Calculated properties

AlN (wurtzite), Mg content 33.3% and V content 16.7% of cation sites, stress-free, Al24Mg16V8N48 SQS supercell, one configuration, monodomain by HSE06 (remark: the same calculation in r2SCAN+rVV10 missed its lab check; functionals disagree widely) → d33 16.4 pm/V, effective piezoelectric coefficient d33,f of a clamped film along c 10.57 pm/V
gas-phase reaction CoCp(CO)2 + SiCl(OSiH3)3 → CoCl(CO)2 + Si(OSiH3)3(cyclo[CHCHCHCHCH]), second reactant: a molecular model of a chloride; surface modeled: silica by ωB97X-D3(BJ) → molar activation entropy from infinitely separated reactants along the singlet reaction path at 1 bar and 298 K -255.9 J/(mol K), ΔZPE‡ (singlet, relative to separated reactants) 3.9 kJ/mol
gas-phase EI fragmentation pathway B(OH)2 + e⁻ → [B(OH)]⁺ + OH + 2e⁻ by ωB97M-V//ωB97X-D3(BJ) (remark: not checked against measurements) → thermochemical threshold at 0 K 13.80 eV
gaseous VCl4, name: vanadium tetrachloride by ωB97M-V//ωB97X-D3(BJ) → V 3d AO contribution to the ionized MO (vertical ionization) 68 %, Cl 3p AO contribution to the ionized MO (vertical ionization) 29 %, RMS radius of the orbital vacated by vertical ionization 1.4 angstrom
short-circuited Cu(111)/wurtzite GaN(0001)/Cu(111) capacitor, 8 cation planes in the film, lattice mismatch taken up by straining the fcc copper, sharp-interface monodomain model by PBEsol on r2SCAN+rVV10 geometries (remark: not checked against measurements) → electric field across the film thickness (negative when opposing the polarisation) 0.4 MV/cm
bare ruthenium(0001), reaction Hf(NMe2)4 → C8H23HfN4* + H* (by C-H scission; Hf(NMe2)4 = tetrakis(dimethylamido)hafnium) at a full inhibitor layer of C6H6 (bound by C6H6 → C6H6*; 2.5 per nm²), less one molecule per cell,, A = 1.57 nm², P = 10 Pa by transition-state theory on rev-vdW-DF2//r2SCAN+rVV10 (remark: not checked against measurements; an unconfirmed saddle; the inhibitors move aside, over an unknown barrier; with estimated vibrations) → Arrhenius activation energy of the reaction from the adsorbed state at 250 °C 0.55 eV, log10 of the first-order rate constant for reaction of the adsorbed species, in s⁻¹, at 250 °C 7.8, base-10 logarithm of the reactive sticking coefficient, 250 °C -8.5
gas-phase ion-pair formation e⁻ + CF3CF=CHF → CF3CCHF⁺ (rearranged) + F⁻ + e⁻, parent molecule: (Z)-1,2,3,3,3-pentafluoropropene by CCSD(T)//ωB97X-D3(BJ) (remark: not checked against measurements) → thermochemical threshold at 0 K 9.74 eV
Sr-doped tetragonal (P42/nmc) Hf0.75Zr0.25O2 with Sr on 3.12% of cation sites and compensating vacancies on 1.56% of O sites, zero pressure, one Hf23Zr8SrO63 SQS by r2SCAN+rVV10 (remark: the tetragonal cell is distorted, and is tetragonal only on average) → unit-cell volume per cation site 33.35 Å³
C2H4 on the γ-TiAl(110) surface terminated by Al by r2SCAN+rVV10//rev-vdW-DF2 (remark: the same calculation in rev-vdW-DF2 missed its lab check; the slab's lower magnetic state isn't used) → E_ads (negative if bound) -0.42 eV, formation energy (reference species: CH4(g), H2(g)) 2.20 eV
Nd-doped tetragonal (P42/nmc) ZrO2 with Nd on 6.25% of cation sites and compensating vacancies on 1.56% of O sites, in-plane lattice fixed to the polar phase's (001) plane at +2% biaxial strain, most stable orientation of this phase, one Zr30Nd2O63 special quasirandom structure by r2SCAN (remark: not checked against measurements; the tetragonal cell is distorted, and is tetragonal only on average) → pseudocubic short-axis length 5.118 angstrom, second-longest pseudocubic lattice parameter 5.198 angstrom, largest of the three pseudocubic cell lengths 5.417 angstrom
Pca21-phase ZrO2 doped with 6.25% La and 3.12% Ce (cation-site basis) and containing 1.56% compensating O vacancies (O-site basis), zero pressure, one Zr29La2CeO63 SQS by r2SCAN+rVV10 → Q_Bader(La), mean 2.14 e, Q_Bader(Zr), mean 2.68 e, Q_Bader(Ce), mean 2.42 e, Q_Bader(O), mean -1.34 e
CCHNC adsorbed on the Co/Si termination of CoSi(100) by RPBE//rev-vdW-DF2 (remark: the same calculation in rev-vdW-DF2 missed its lab check) → formation energy w.r.t. CH4(g) + NH3(g) + H2(g) 6.37 eV
individual Sb atom on a free-standing 1H-WSe2 membrane with a hole of one W atom and the six Se atoms bonded to it by RPBE on r2SCAN+rVV10 geometries (remark: the same calculation in r2SCAN+rVV10 missed its lab check; the empty opening is metastable) → binding energy at the most stable site, relative to the free atom (positive = bound) 5.63 eV, most favourable site energy, adatom on the perfect sheet taken as zero -5.71 eV
180° domain wall on the (11-20) plane in wurtzite SiC, armchair wall separating inversion domains by r2SCAN+rVV10 (remark: not checked against measurements) → domain-wall energy 548.7 mJ/m², areal energy barrier for rigid domain-wall motion by one step 586.2 mJ/m², lattice depinning field of the domain wall moving as a whole, 0 K 39 MV/cm, polarisation change across the domain wall 382.8 μC cm⁻²
gas-phase reaction AsH2(NHtBu) → AsH2(NH2) + Me2C=CH2 by r2SCAN-D4//PBE0-D3(BJ) (remark: not checked against measurements) → ΔH_298K for the reaction 66.8 kJ/mol
formation of [Sn(OH)(H2O)3]⁺(aq) from [Sn(H2O)5]²⁺(aq) with release of H⁺ and H2O into solution by ωB97M-V/SMD//B3LYP-D4 with 12 explicit outer waters (remark: this method missed its lab check; the method's mean absolute error on like measurements is 1.6 log units) → acid ionization constant (pK_a) at 25 °C 3.9, standard reaction free energy ΔG° at 25 °C 22.3 kJ/mol
2×1-reconstructed clean Si(001) surface at −3.0% biaxial in-plane strain, reaction Ge (second layer) + Si (top layer) → Ge (top layer) + Si (second layer) (direct exchange between the top two layers; the two bonded atoms swap places directly, with no adatom or vacancy to help), 2.22 nm² simulation cell by HSE06-D3(BJ)//r2SCAN+rVV10 (remark: not checked against measurements; a bare dimer is flat rather than buckled in some state; its electronic state is in doubt) → reaction energy ΔE -0.36 eV
initially bare bixbyite In2O3(111) surface after replacement of 0.6 O/nm² with Br (2 Br per O replaced), in-plane supercell area: 1.78 nm2 by r2SCAN+rVV10 → avg. Bader partial charge prior to modification, surface In binding 1 added Br 1.91 e, Q_Bader (mean, after modification) of surface In bonded to 1 added Br 1.89 e, starting mean length of the surviving In–O back bonds at surface In to which 1 added Br will be bonded 2.183 angstrom, post-modification average In–O back-bond distance (unbroken bonds) at surface In sites with 1 added Br 2.166 angstrom
vacant Rh site on the Al/Rh-terminated (110) facet of RhAl (structure type CsCl), surface reconstruction not considered by RPBE (remark: not checked against measurements) → effective formation energy (stoichiometric bulk reference, 300 °C) 0.93 eV
fragmentation of adsorbed CH3CH into CH3 and CH adspecies on Si-terminated NbSi2(10-12) by harmonic transition-state theory on RPBE//rev-vdW-DF2 → lg(k_fwd/s⁻¹) at 200 °C -6.1, lg(k_fwd/s⁻¹) at 300 °C -2.7, lg(k_fwd/s⁻¹) at 400 °C -0.3, log10 of the reverse rate constant in s⁻¹ at 300 °C, per site at unit coverages -6.5
Ca4Rh3H12 (Im-3m), r2SCAN structure by LAK → ρλ at constant λ 18.9 ×10⁻¹⁶ Ω m²
the gas-phase reaction Ta(tBu)Cl4 → TaHCl4 + Me2C=CH2 by r2SCAN-D4//PBE0-D3(BJ) (remark: not checked against measurements) → ΔH_298K for the reaction 86.2 kJ/mol
gaseous HCN, name: hydrogen cyanide by ωB97X-D3(BJ) → R_C–H 1.069 angstrom, R_C–N 1.146 angstrom, H-C-N bond angle 180 °
dissociation of adsorbed SiClCH3 into SiCH3* and Cl* on Si-terminated C54 TiSi2(111) by RPBE//rev-vdW-DF2 (remark: not checked against measurements) → ΔE of reaction with adsorbates at infinite separation 0.22 eV